Simulation summary

Task: estimate the GLLB-SC result for Br3F (Cmc21) (at 2 GPa).
Answer: hole mass (harmonic mean over directions) 2.193 m_e

Q: What does HSE06+D3 give for C4H20B4Cl2N2O6 (P-1) (remark: doubtful)?
A: The hole mass (harmonic mean over directions) is 5.747 m_e.

Q: What does PBEsol give for tetragonal Rb2MoOCl5 (I4mm, #107)?
A: The hole mass (harmonic mean over directions) is 2.144 m_e and the largest spin moment on one atom is 0.807 μB.

Task: estimate the r2SCAN+D3(BJ) result for triclinic C4H12Br6O4Ta2 (P-1, #2) (at 0.5 gigapascals) (remark: doubtful).
Answer: hole mass (harmonic mean over directions) 4.546 m_e

Q: What does vdW-DF-C09 give for CsRb3S2 (P-4m2)?
A: The hole mass (harmonic mean over directions) is 2.027 m_e, the shear modulus (Hill average) is 6.46 GPa, the Young's modulus (Hill average) is 17.60 GPa, the elastic constant C11 is 29.35 GPa and the elastic constant C12 is 19.91 GPa.

Task: estimate the r²SCAN result for tetragonal RbKTiCl6 (I-4, #82) (remark: doubtful).
Answer: hole mass (harmonic mean over directions) 1.553 m_e

Q: What does vdW-DF2 give for tetragonal Rb3CrO8 (I-42m, #121) (remark: doubtful)?
A: The hole mass (harmonic mean over directions) is 5.101 m_e.

Task: estimate the PBEsol result for Ge2TeS3 (C2) (remark: doubtful).
Answer: hole mass (harmonic mean over directions) 0.879 m_e

Task: estimate the PBEsol result for Sr6AsP2At3 (C2/c).
Answer: hole mass (harmonic mean over directions) 0.519 m_e and energy relative to the C2/m order with 67% unlike pairs 0.002 meV/atom

Q: What does PBEsol give for BaSr2Sc4O9 (R-3m)?
A: The hole mass (harmonic mean over directions) is 1.258 m_e, the shear modulus (Hill average) is 59.82 GPa, the Young's modulus (Hill average) is 155.3 GPa, the elastic constant C11 is 232.4 GPa and the elastic constant C12 is 80.86 GPa.

Q: What does PBEsol give for tetragonal SrLa2Te2F4 (I4/mmm, #139)?
A: The hole mass (harmonic mean over directions) is 0.413 m_e.

Q: What does PBEsol give for rhombohedral BiInCl6 (R-3, #148) (remark: doubtful)?
A: The hole mass (harmonic mean over directions) is 1.521 m_e.

Task: estimate the HSE06 result for rhombohedral SrMgS2O8 (R-3, #148) (remark: doubtful).
Answer: hole mass (harmonic mean over directions) 3.003 m_e

Task: estimate the r2SCAN+D3(BJ) result for triclinic C22H12N2O2S (P-1, #2) (at 1.5 gigapascals) (remark: doubtful).
Answer: hole mass (harmonic mean over directions) 4.971 m_e

Task: estimate the LDA result for trigonal CsHgAlF6 (P312, #149) (remark: doubtful).
Answer: hole mass (harmonic mean over directions) 6.128 m_e

Q: What does rVV10 give for triclinic C8H6N2O2S4 (P-1, #2)?
A: The hole mass (harmonic mean over directions) is 0.751 m_e.